DFT results

PBE+U predicts that Rb₂SrCo₂F₈ (#166) has a ΔEf of -2.91 eV per atom.
DFT (PBEsol) gives CsLiNb₂S₆ (#155) a ΔEf of -0.93 eV per atom.
DFT-LDA predicts that Pb2HfTiO6 (P4/mmm) (remark: doubtful: it includes the strain energy of another functional's geometry) has a ΔEf of -2.82 eV per atom.
DFT (PBE) gives PtCoSi2 (P21/m) a ΔEf of -0.65 eV per atom.
DFT (PBE) gives FeNiBP (#6) (remark: doubtful: it includes the strain energy of another functional's geometry) a ΔEf of -0.07 eV per atom.
DFT (PBE) gives ordered Ta₀.₅Nb₀.₅N (#174) a ΔEf of -1.40 eV per atom.
DFT (PBEsol) predicts that CSi₅ (#187) has a ΔEf of 0.27 eV per atom.
DFT (PBE) gives YSc3Al2N6 (P3m1) (P3m1 order with 25% unlike pairs) a ΔEf of -1.54 eV per atom.
DFT (PBEsol) gives Ag₅BiS₄ (#36) a ΔEf of -0.11 eV per atom.
PET-OMat-S (machine-learned potential) gives ScGaAl₂N₄ (#111) a ΔEf of -1.19 eV per atom.
DFT (PBE) predicts that Sr₂PbTiO₆ (#99) has a ΔEf of -2.36 eV per atom.
MACE-MPA-0 (machine-learned potential) predicts that CrFeB₈ (#10) has a ΔEf of -0.25 eV per atom.
MACE-MPA-0+D3(BJ) (machine-learned potential) gives La2YAlO6 (P3m1) a ΔEf of -3.28 eV per atom.
DFT-LDA predicts that GeBiInTe₄ (#3) has a ΔEf of -0.09 eV per atom.
DFT (PBEsol) predicts that HfSnTe₄ (#74) has a ΔEf of -0.42 eV per atom.
DFT (PBEsol) gives TiTaW₂ (#123) a ΔEf of -0.01 eV per atom.